{"compound": "orthorhombic La3AsSe6", "space_group": "Cmc2_1", "method": "r2SCAN+SOC", "electronic band gap at the r2SCAN+SOC level [eV]": 1.63}